CGeO2Pt2 in Pc, #7, N-for-O substitution (N_O) (3-fold site), sublattice concentration 1/8 | DFT (PBEsol) | calculated gap between filled and empty levels: 0.000 eV
C2HfSi in R3m, #160, neutral C vacancy (V_C) (next to 3 Hf and 1 Si), 28-site supercell | PBE0@PBE | calculated gap between filled and empty levels: 1.264 eV
As2GaIn2P in P3m1, #156, neutral P antisite on the Ga site (P_Ga), 24-site supercell | DFT (PBE) | calculated gap between filled and empty levels: 0.000 eV
Cr2F3Cl3, Co substituting for Cr in a sheet, 25% Co | HSE06 hybrid DFT | calculated gap between filled and empty levels: 1.504 eV | net spin moment of the cell: 13 μB | largest spin moment on one atom: 3.112 μB
Ge3Si4 in R3m, #160, P-for-Si substitution (P_Si) (site 3 of 8), x_P = 12.5% | DFT (PBEsol) | calculated gap between filled and empty levels: 0.000 eV
niobium monophosphide (NbP) in I4_1md, #109, Si-for-P substitution (Si_P), sublattice concentration 1/18 | r2SCAN meta-GGA | calculated gap between filled and empty levels: 0.000 eV
In2PAs in R3m, Pb substituting for In (next to 3 As and 1 P), under +3% of biaxial strain in the (0001) plane ({111} on the underlying cubic axes), 1 in 14 | RPBE | calculated gap between filled and empty levels: 0.000 eV
ZnHgSSe in Pmm2 | PBE+D3(BJ) | calculated gap between filled and empty levels: 0.144 eV
ordered Hf0.25Zr0.5Ti0.25O2 in P-42m, #111, N-for-O substitution (N_O) (3-fold site), x_N = 12.5% | HSE03 | calculated gap between filled and empty levels: 2.489 eV | net spin moment of the cell: 1 μB | largest spin moment on one atom: 0.556 μB
ordered In0.25Ga0.5Al0.25Sb in R3m, #160, neutral Sb interstitial (Sb_i), 32-site supercell | DFT (PBEsol) | calculated gap between filled and empty levels: 0.000 eV
MgO2Sn in P2_1/m, #11, neutral Sn interstitial (Sn_i), 32-site supercell | PBE0 | calculated gap between filled and empty levels: 1.262 eV
ordered HfS0.5Se1.5 in P3m1, #156, As-for-S substitution (As_S), sublattice concentration 1/4 | PBE+D3(BJ) | calculated gap between filled and empty levels: 0.000 eV
ordered W0.5Mo0.5S2 in P-6m2, #187, Nb-for-Mo substitution (Nb_Mo), +3% biaxial strain in the (0001) plane, 1/4 doping | PBE+D3(BJ) | calculated gap between filled and empty levels: 0.000 eV
InGa2P3 in Cm, Sn substituting for P (next to 3 Ga and 1 In), under -3.6% of biaxial strain in the (11-20) plane ({110} on the underlying cubic axes), 1 in 12 | PW91 | calculated gap between filled and empty levels: 0.000 eV
ordered Ga0.5Al0.5Bi in P1, #1, P-for-Bi substitution (P_Bi) (site 6 of 6), sublattice concentration 1/12 | r2SCAN meta-GGA | calculated gap between filled and empty levels: 0.030 eV
ScNbN2Br2, C substituting for N (site 2 of 2) in a sheet, 25% C | HSEsol | calculated gap between filled and empty levels: 0.000 eV
Al2NP in R3m, #160, S-for-P substitution (S_P), (0001) biaxial strain ε_∥ = -1.5% (ordered-cell indexing), 1 of 7 sublattice sites | DFT (PBE) | calculated gap between filled and empty levels: 0.000 eV
AlAsGa2Sb2 in P3m1, #156, neutral Al vacancy (V_Al), 24-site supercell | revPBE | calculated gap between filled and empty levels: 0.000 eV
Si11Sn in R3, #146, neutral Sn vacancy (V_Sn), 48-site supercell | PW91 | calculated gap between filled and empty levels: 0.000 eV
hexagonal gallium monosulfide, Hg-for-Ga substitution (Hg_Ga), x_Hg = 6.25% | PBE0 | calculated gap between filled and empty levels: 0.000 eV
GeBi2S2Te2, sheet | DFT-LDA | calculated gap between filled and empty levels: 0.075 eV
ordered Sb2Se1.5Te1.5 in P-1, #2 | optB86b-vdW | calculated gap between filled and empty levels: 0.105 eV
CrFeO3 in R32, #155, Mn-for-Cr substitution (Mn_Cr), sublattice concentration 1/8 | DFT (PBEsol) | calculated gap between filled and empty levels: 0.000 eV
ordered Hg0.5Zn0.5Te in R3m, #160 | DFT-LDA | calculated gap between filled and empty levels: 0.000 eV